the transition state for diffusion of S into the stepped Ru(10-15) surface, 1.0 S atoms/nm², between its most stable site on the surface and that up to 2.15 Å deep by rev-vdW-DF2 (remark: the saddle leads to a state with a displaced host atom) -> ν⊥(S) (lower of two modes perpendicular to the path, fixed host) 318 cm-1, higher of the two S vibrational frequencies perpendicular to the path (host atoms fixed) 400 cm-1
AlOs (Pm-3m), Cl at a vacancy of Os near Os on Al's site by r2SCAN + defect scattering theory (remark: not checked against measurements; spin-orbit coupling would change it) -> residual resistivity per atomic percent in the dilute limit 15.7 μΩ cm per at.%
Dy2O3 (Ia-3), C on O's site by r2SCAN -> Bader charge on C for defect charge state q = +6 1.98 e
Mo(110)-(2×1)-O (θ = 1/2, 3-fold hollow sites), C atom (in C12H30HfN3; bonded to 3 H and C; one of 6 alike) of reacted Hf(NEt2)4 (split into C12H30HfN3 (on O) and C4H10N (on Mo)), coverage 0.55 per nm² by RPBE ΔSCF on r2SCAN+rVV10 geometries (remark: not checked against measurements; other products may be lower) -> core-level C 1s binding-energy shift (relative to C bonded to 3 H and C in gaseous Hf(NEt2)4, after adding the adsorbate-free surface's work function) -0.43 eV
Al(CH3)3* → Al(CH3)2* + CH3* on Al/Co-terminated CoAl(110) with 17.6 Co/nm² preadsorbed, 0.91 nm² cell by optB88-vdW//rev-vdW-DF2 (remark: the same calculation in rev-vdW-DF2 missed its lab check on clean surfaces' barriers; no saddle, as the path falls straight to the products; a reactant or product has no intact minimum; DFT didn't follow the whole path; further bonds break past the saddle) -> E_max(proposed path) − E(gas-phase reactant) -0.90 eV
amorphous InGaZnO4, Ga atom (with a share of the trapped electrons; neighbours O at 1.92, 1.93 and 1.97 Å; nearest metal Zn at 2.63 Å; 1.55 Å from the defect) at an O vacancy holding one H (charge -1; as H on metal; the missing O was bonded to 1 In, 2 Ga and 1 Zn; nearest metals Ga at 1.5 Å, Zn at 1.7 Å, In at 2.4 Å, Ga at 2.5 Å and Ga at 2.9 Å) by r2SCAN ΔSCF (remark: not checked against measurements; a learned potential made the glass; it may ionize in a larger cell; metals trap two of the electrons, and in HSE06 such forms are almost never as stable as charge +1; without the cell's charged background, about 0.2 eV higher per unit of positive charge) -> XPS chemical shift ΔEb of the Ga 2p level relative to its mean in the defect-free film -0.48 eV
amorphous In-Ga oxide (In:Ga = 2:1), O atom (bonded to 2 In and 1 Ga at 1.86 to 2.17 Å), defect-free, quenched sample 3 by r2SCAN (remark: such values missed their lab check; a learned potential made the glass) -> ¹⁷O quadrupolar coupling constant C_Q -4.41 MHz, electric-field-gradient (EFG) asymmetry η 0.84
gaseous SiH2Me, name: dihydrido(methyl)silicon by binary-encounter-Bethe (BEB) theory on G0W0 levels//ωB97X-D3(BJ) (remark: not checked against measurements) -> total cross section for ionization by electron impact at 10 eV 0.254 Å², total cross section for ionization by electron impact at 12 eV 0.557 Å², total cross section for ionization by electron impact at 15 eV 1.52 Å², total cross section for ionization by electron impact at 20 eV 3.48 Å², total cross section for ionization by electron impact at 30 eV 6.02 Å², total cross section for ionization by electron impact at 50 eV 7.64 Å²
perovskite (SrZrO3)_8 containing 1 substitutional Zn at Sr positions, stress-free, space group Pm, pseudocubic axes a ≤ b ≤ c, single domain at 0 K and fixed strain by PBEsol (remark: not checked against measurements; the cell is polar, so this may be a frozen ferroelectric's response; its force constants are noisier than usual) -> P(1 MV/cm) − P(0) along a in the softer sense 2.85 μC/cm², stored energy density ∫E dP from 0 to 1 MV/cm along a, in the softer sense 1.42 J/cm³
a shorted capacitor of polar (Pca21) Hf0.5Zr0.5O2 (001) between Ti-ended TiN(111) electrodes, 8 cation planes thick, ordered alloy, rock-salt TiN strained to fit the film, abrupt single-domain model, polarization counted from cubic fluorite, with Pt in place of the metal of the electrode's first plane at its top interface, polarized away from the top interface by r2SCAN+rVV10 (remark: not checked against measurements; the film became distorted at an interface) -> bulk ⟨Δz⟩ (mean out-of-plane polar cation–anion offset) 0.29 Å
solid Cr(C11H14)(CO)3 (C11H14 has SMILES CC1Cc2ccccc2C1C), molecular crystal, space group P212121, 4 formula units per primitive cell by rev-vdW-DF2 (remark: this method missed its lab check on differences between like compounds; probably too high, as the crystal has no thermal expansion or disorder) -> S_gas − S_solid at 298 K and 1 bar 225 J/(mol K)
clean m-HfO2(-111), Cl atom (bonded to Hf of the surface) of the adsorbed product of the step SiCl3* → SiCl2* + Cl* (earlier: Si2Cl6 dissociates at its bond to SiCl3; SiCl3 = trichlorosilyl), coverage 0.76 per nm² by PBEsol ΔSCF on r2SCAN+rVV10 geometries (remark: its lab check passed, but had no case like this; the product may have lower forms) -> EB(Cl 2p3/2) (adsorbate-free surface E_vac = 0, calibrated to one experimental line) 203.14 eV
La/W co-substituted Pca2₁ ZrO2 (La on 12.5% of cation sites, W on 6.25% of cation sites), stress-free, one quasi-random Zr26La4W2O64 cell, single domain, axis 1 the long one and 3 along the polarization as counted from fluorite by HSE06 (remark: not checked against measurements) -> 33 component of the piezoelectric strain tensor d -5.8 pm/V, 31 component of the piezoelectric strain tensor d -18.5 pm/V, 32 component of the piezoelectric strain tensor d 2.7 pm/V, 15 component of the piezoelectric strain tensor d -11.6 pm/V, 24 component of the piezoelectric strain tensor d 1.0 pm/V, effective piezoelectric coefficient d33,f of a clamped film along c -7.25 pm/V
elementary step Si2Cl6* → 2 SiCl3* on a NiSi2(111) slab with Si termination and 5.2 CH2CHCH2/nm² precoverage, 1.15 nm² cell by optB88-vdW//rev-vdW-DF2 (remark: the same calculation in rev-vdW-DF2 missed its lab check on clean surfaces' barriers; the surface itself rearranges; the layer has a lower arrangement that the search missed; the barrier may be too high, as the path starts above the reactants' lowest state; the layer rearranges into a higher form than its reference, and a lower one may exist; the search may have missed a lower arrangement of the layer; the barrier may be too low, as DFT didn't follow the whole path) -> forward barrier Ea,fwd, referenced to the adsorbed reactant 6.85 eV
bare monoclinic ZrO2(001), ordered monolayer of the amine C10H6F17N (R-NH2 → RNH2*, R = 1H,1H,2H,2H-perfluorodecyl), 2.48 molecules per nm², 2 per cell by r2SCAN+rVV10 on rev-vdW-DF2 geometries (remark: this kind of calculation missed its lab check; such changes were mostly too negative; the surface may rebuild to a lower form; includes a rearrangement of the surface) -> work function shift ΔΦ on coating (vacuum-level step, excluding band bending) -0.78 eV
bixbyite In2O3 (Ia-3), Mo on In's site next to interstitial O, in its lowest form at each charge by DD-r2SCAN (remark: not checked against measurements) -> charge-state +3 relaxation volume, Fermi level pinned to the valence band edge 6.4 Å^3, relaxation volume of the defect with charge +3, electron chemical potential at the CBM 23.5 Å^3, minimum dE_f/dε over defect orientations for biaxial tensile strain in the (001) plane, q = +3, EF at the VBM -101 meV/%, maximum dE_f/dε over defect orientations for biaxial tensile strain in the (001) plane, q = +3, EF at the VBM -37 meV/%, dE_f/dε for uniaxial stress ∥ [110] (ε > 0 in tension, q = +3, EF = E_VBM, min. over orientations) -65 meV/%, upper limit over orientations of the formation energy vs. tensile strain slope, uniaxial stress along [110], charge +3, Fermi energy at the valence band edge -1 meV/%
α-quartz SiO2 (P3221), C on O's site next to Zr on Si's site, charge +1, spin 1/2, about C1 symmetry by HSE06 (remark: a lower, rearranged state exists) -> total spin population on the C atoms 0.63 electrons, total spin population on the O atoms 0.25 electrons, total spin population on the Si atoms 0.05 electrons, total spin population on the Zr atoms 0.07 electrons
SiI3CH3(ads) → CH3(ads) + SiI3(ads) on ZrSi2(021) (Si termination, axis order c < a < b) by optB88-vdW//rev-vdW-DF2 (remark: the same calculation in rev-vdW-DF2 missed its lab check; the path may rise further; only an estimate, as no saddle converged; further bonds break past the saddle) -> forward barrier Ea,fwd, referenced to the adsorbed reactant 0.17 eV, energy of the activated complex relative to the reactant in the gas phase -0.70 eV
3C-SiC (F-43m), Pt on Si's site, net spin 2 μB at charge 0 and 3 μB at charge -1 by r2SCAN (remark: the spin is unsure; this method missed its lab check) -> transition level ε(0/-) measured from the VBM 1.40 eV, transition level ε(0/-) measured down from the CBM 0.32 eV
an adatom of Nb on free-standing monolayer 2H-WS2 by r2SCAN+rVV10 (remark: the same atoms are lower as another defect; such values missed their lab check) -> transition level ε(+/0) measured from the VBM 0.90 eV, transition level ε(+/0) measured down from the CBM 1.07 eV, Fermi-level position of the +1/0 charge-state transition, with the vacuum level as zero -5.05 eV, transition level ε(0/-) measured from the VBM 2.34 eV, transition level ε(0/-) measured down from the CBM -0.37 eV, Fermi-level position of the 0/-1 charge-state transition, with the vacuum level as zero -3.61 eV
model 4 of SiO2 on polar 4H-SiC surfaces, C atom (bonded to 1 H at 1.09 Å and 3 C at 1.63 to 1.65 Å; bonded to the added H; 0.9 Å into the 4H-SiC from the interface at the Si face (0001) of 4H-SiC) at a regular C-C bond with added 2 H (charge +2; 0.1 Å into the 4H-SiC from the interface at the Si face (0001) of 4H-SiC) in a stack by r2SCAN ΔSCF on HSE06 geometries (remark: atoms' shifts narrowly missed their lab check; one small model of the interface; a bond of the stack has broken; the named bond stays whole, and another breaks) -> C 1s binding energy shift with respect to the average in the interior of defect-free 4H-SiC 3.71 eV
clean GaAs(110), neutral O atom on As's site, 1.35 nm² cell by RPBE//r2SCAN+rVV10 (remark: r2SCAN+rVV10 missed its lab check; includes a rearrangement of the surface; the dopant has lost some of that site's bonds) -> total-energy difference E_2nd layer − E_6th layer -0.29 eV
SiH4* scission to SiH3* + H* on Si-terminated IrSi (011) (axis convention b < a < c) precovered by 7.6 Si nm⁻², 1.57 nm² cell by RPBE//rev-vdW-DF2 (remark: not checked against measurements) -> energy change of the surface reaction, each species adsorbed on its own -0.95 eV
otherwise adsorbate-free InSb(110) surface, reaction AsH3(g) + CH3* → AsH2* + CH4(g) (exchange with a surface group; the molecule's H atom bonds to the surface group's C atom, and the rest of the molecule stays on the surface) at a surface In atom, a neighbouring Sb bears H, 1.80 nm² cell by rev-vdW-DF2//r2SCAN+rVV10 (remark: not checked against measurements) -> precursor-state adsorption energy before reaction (negative = bound) -0.45 eV, ΔE_rxn from the separated reactants to the separated products -0.94 eV, E_rxn with the gaseous product still adsorbed, relative to the separated reactants -1.11 eV, energy required to desorb the gaseous product 0.16 eV